compound; space group; theory; modulus of rigidity (G) [GPa]; elastic modulus [GPa]; measured
cubic ZnMgC; No. 216; DFT-r2SCAN; 83; 203; -
MgMoF6; R-3; r2SCAN+U+rVV10; 28; 64; -
triclinic Al5S8H; No. 1; DFT-r2SCAN; 24; 59; -
trigonal Cd2CaP2; No. 164; DFT-r2SCAN; 38; 95; -
TiMoSi4; Cccm; DFT-PBEsol; 133; 322; -
orthorhombic dinickel germanide; -; DFT-r2SCAN; 48; 133; -
rhombohedral Ru2Se3S; No. 148; r2SCAN+rVV10; 108; 266; -
rhombohedral Zr6CCl12; No. 148; DFT-r2SCAN; 21; 50; -
PtRhTe3; P63mc; r2SCAN+D3; 36; 93; -
monoclinic Ti5O9; No. 12; DFT-r2SCAN; 83; 214; -
rhombohedral Sn3GeTe4; No. 160; r2SCAN+rVV10; 23; 58; -
tetragonal Pt2LaLiO4; No. 131; DFT-r2SCAN; 58; 153; -
orthorhombic Nb2TaYO6; No. 20; DFT-r2SCAN; 110; 272; -
monoclinic Be2Si3O8; No. 5; DFT-r2SCAN; 54; 125; -
trigonal Al2Cu3; No. 164; DFT-r2SCAN; 55; 144; Al2Cu3 (δ): Young's modulus = 174.4 GPa (nanoindentation)
orthorhombic Pd4BH3; No. 55; DFT-r2SCAN; 20; 58; -
cubic Ta3Sb; No. 223; DFT-r2SCAN; 92; 238; -
tetragonal GaGe2; No. 141; DFT-r2SCAN; 23; 62; -
Zr3SeS5; P31m; r2SCAN+rVV10; 25; 61; -
Ca3H3Cl; P4/nmm; DFT-r2SCAN; 20; 51; -
hexagonal Nb5N6; No. 193; DFT-PBEsol; 170; 429; -
beta-V2O5; P21/m; r2SCAN+rVV10; 48; 115; -
Ba5Pd6; Cmmm; DFT-r2SCAN; 15; 41; -
CdSn2GeSe4; R3m; DFT-r2SCAN; 16; 42; -
monoclinic SnK4Si7As12; No. 15; DFT-r2SCAN; 19; 49; -
Pb(IO3)2; P21; r2SCAN+rVV10; 16; 42; -
Pt3SeS2; C2/c; DFT-r2SCAN; 31; 87; -
monoclinic PtNiO3; No. 14; DFT-r2SCAN; 97; 253; -
tetragonal anhydrous calcium sulfate; No. 141; DFT-r2SCAN; 35; 91; CaSO4 (anhydrite, Cmcm): shear modulus = 33.6 GPa (isotropic polycrystalline average), Young's modulus = 87 GPa
hexagonal Pt3B2S6; No. 175; DFT-r2SCAN; 13; 34; -
tetragonal GaReGe; No. 107; DFT-r2SCAN; 157; 374; -
orthorhombic MnLi2F4; No. 59; r2SCAN+U; 14; 37; -